| compound | case | theory | remark | result |
|---|---|---|---|---|
| the aqueous equilibrium [Ti(C6H5O2)(OH)(H2O)4]²⁺ ⇌ [Ti(C6H4O2)(OH)(H2O)4]⁺ + H⁺ | ligand, in any protonation state: catecholate | PBE0-D3(BJ)/SMD//B3LYP-D4 with 12 explicit outer waters | the same calculation in ωB97M-V/SMD missed its lab check; the method's mean absolute error on like measurements is 2.2 log units | dissociation constant (pKa, 25 °C) 1.9 |
| the aqueous equilibrium [Cr(C2H3O2)(H2O)5]²⁺ ⇌ [Cr(C2H3O2)(OH)(H2O)4]⁺ + H⁺ | ligand, in any protonation state: acetate | LC-ωPBE-D3(BJ)/SMD//B3LYP-D4 with no outer waters and a literature proton hydration energy | the same calculation in ωB97M-V/SMD missed its lab check; the method's mean absolute error on like measurements is 4.1 log units | dissociation constant (pKa, 25 °C) 0.6 |
| acid dissociation [Mg(C2H5O7P2)(H2O)4]⁻ ⇌ [Mg(C2H4O7P2)(H2O)4]²⁻ + H⁺ in aqueous solution | ligand, in any protonation state: 1-hydroxyethane-1,1-diphosphonate | ωB97M-V/C-PCM//B3LYP-D4 with no outer waters and a literature proton hydration energy | the same calculation in ωB97M-V/SMD missed its lab check | dissociation constant (pKa, 25 °C) 14.1 |
| formation of neutral [Au(SO4)(OH)(H2O)2] and H⁺ from the [Au(SO4)(H2O)3]⁺ cation in water | ligand, in any protonation state: sulfate | r2SCAN-D4/SMD//B3LYP-D4 with 12 explicit outer waters | the same calculation in ωB97M-V/SMD missed its lab check; the method's mean absolute error on like measurements is 2.6 log units | dissociation constant (pKa, 25 °C) -2.2 |
| deprotonation of [Pt(C6H5N3)(H2O)3]²⁺ in water to give [Pt(C6H5N3)(OH)(H2O)2]⁺ and H⁺ | ligand, in any protonation state: benzotriazole | r2SCAN-D4/SMD//B3LYP-D4 with no outer waters and a literature proton hydration energy | the same calculation in ωB97M-V/SMD missed its lab check; the method's mean absolute error on like measurements is 4.0 log units | dissociation constant (pKa, 25 °C) -3.0 |
| protolytic equilibrium [Ca(C3H2O4)(H2O)7] ⇌ H⁺ + [Ca(C3H2O4)(OH)(H2O)5]⁻ + H2O in aqueous medium | ligand, in any protonation state: malonate | ωB97M-V/SMD//B3LYP-D4 with no outer waters and a literature proton hydration energy | this method missed its lab check; the method's mean absolute error on like measurements is 4.1 log units | dissociation constant (pKa, 25 °C) 16.3; standard reaction free energy ΔG° at 25 °C 93.0 kJ mol⁻¹ |
| [Pb(C6H5N3)(H2O)4]²⁺ + H2O ⇌ [Pb(C6H4N3)(H2O)5]⁺ + H⁺ (aq) | ligand, in any protonation state: benzotriazole | ωB97M-V/C-PCM//B3LYP-D4 with no outer waters and a literature proton hydration energy | the same calculation in ωB97M-V/SMD missed its lab check | dissociation constant (pKa, 25 °C) -0.7 |
| the aqueous equilibrium [Mg(C2H6O7P2)(H2O)4] ⇌ [Mg(C2H5O7P2)(H2O)4]⁻ + H⁺ | ligand, in any protonation state: 1-hydroxyethane-1,1-diphosphonate | r2SCAN-D4/SMD//B3LYP-D4 with 12 explicit outer waters | the same calculation in ωB97M-V/SMD missed its lab check; the method's mean absolute error on like measurements is 2.6 log units | dissociation constant (pKa, 25 °C) 6.4 |